| Crystal | Symmetry | Case | Method | Remark | Result | expt. |
|---|---|---|---|---|---|---|
| hexagonal beryllium lead nitride BePbN2 | No. 187 | - | r2SCAN+D3(BJ) | doubtful | density of states within about 0.2 eV of the Fermi level 0.224 states/eV per atom | - |
| rhombohedral perovskite KNbO3 | - | +2% uniaxial strain along [0001], other dimensions held | DFT (LDA) | - | computed band gap 2.48 eV | - |
| trigonal MoTiS3Te | No. 156 | - | DFT (LDA) | - | density of states within about 0.2 eV of the Fermi level 0.659 states/eV per atom; largest spin moment on one atom 0.185 μB | - |
| orthorhombic TaMoGeSi3 | No. 38 | +0.75% biaxial strain in the (001) plane | DFT-PBEsol | - | volume 14.4 Å³/atom | - |
| CeRhHg2In3 | P-4m2 | - | DFT (LDA) | - | net moment 0.09 μB/atom | - |
| rhombohedral lanthanum sodium oxide LaNaO2 | No. 166 | - | DFT (LDA) | - | volume 19.4 Å³/atom | - |
| monoclinic Ta2PSbS2 | No. 8 | +1.5% shear strain between [010] and [100] | DFT-PBE | - | density of states within about 0.2 eV of the Fermi level 0.336 states/eV per atom; energy relative to the unstrained cell 0.679 meV/atom; shear stress 0.768 GPa | - |
| rhombohedral Ni-Pd compound NiPd | No. 166 | - | MACE-MPA-0 (machine-learned potential) | - | volume 13.4 Å³/atom | - |
| cubic barium zirconium ruthenium oxide Ba2ZrRuO6 | No. 225 | -3% biaxial strain in the (001) plane | DFT-PBE | - | density of states within about 0.2 eV of the Fermi level 0.262 states/eV per atom; spin polarisation near the Fermi level -91.48 %; largest spin moment on one atom 1.381 μB; mean in-plane stress, positive in tension -12.08 GPa | - |
| zinc-blende ZnS | F-43m | +2.4% biaxial strain in the (001) plane, other dimensions held | revPBE | - | mean electron mass 0.17 m_e | unstrained ZnS (zincblende, F-43m): electron mass = 0.34 m_e (average mass at zone centre) |
| PtNiGeSi | Pm | at 5 GPa | DFT-PBE | - | longest distance from Ge to its first shell of neighbours 2.721 Å; change in volume -3.022 % | - |
| HgZnSe2 | P63mc | - | PET-MAD-S 1.6 (machine-learned potential) | - | energy of formation -0.53 eV/atom | - |
| TlTe | I4/mcm | - | DFT (r2SCAN) | doubtful | density of states within about 0.4 eV of the Fermi level 0.225 states/eV per atom | - |
| cubic rubidium platinum hydride Rb2PtH6 | No. 225 | on the lattice of Cs2PtH6 | GW (G0W0@PBE) | - | computed smallest direct gap 6.607 eV | - |
| trigonal ordered Cd0.125Zn0.875S | No. 156 | +3.6% shear strain between [0001] and [1-100] | DFT (r2SCAN) | - | static permittivity 8.7 | - |
| tetragonal Ag4BN2Cl | No. 123 | - | MACE-MPA-0 (machine-learned potential) | - | energy of formation 0.11 eV/atom | - |
| gallium telluride GaTe | - | ultrathin sheet | r2SCAN+rVV10 | - | electron affinity 3.74 eV | - |
| tetragonal Pb2CdSeTe2 | No. 107 | - | PW91 | doubtful | density of states within about 0.2 eV of the Fermi level 0.060 states/eV per atom | - |
| hexagonal TaWSe2Te2 | No. 187 | -3% uniaxial strain along [1-100] | rev-vdW-DF2 | - | density of states within about 0.2 eV of the Fermi level 0.549 states/eV per atom; energy relative to the unstrained cell 9.046 meV/atom; uniaxial stress, positive in tension -3.929 GPa | - |
| InGaSeS | P3m1 | at 4 GPa | GW (G0W0@PBE) | - | computed band gap 1.45 eV | - |
| trigonal calcium niobium oxide Ca4Nb2O9 | No. 164 | - | SCAN | doubtful | hole mass (harmonic mean over directions) 1.719 m_e | - |
| berthierite (FeSb2S4) | No. 62 | -2.4% biaxial strain in the (001) plane | PET-OMAD-S (machine-learned potential) | - | energy relative to the unstrained cell 8.657 meV/atom; mean in-plane stress, positive in tension -3.192 GPa | - |
| trigonal tungsten molybdenum sulfide WMo2S6 | No. 156 | -2% uniaxial strain along [11-20] | DFT-PBEsol | - | hole mass (harmonic mean over directions) 0.694 m_e | - |
| hexagonal ZrSeTe | No. 187 | - | r2SCAN+rVV10 | doubtful: it includes the strain energy of another functional's geometry | energy of formation -1.15 eV/atom | - |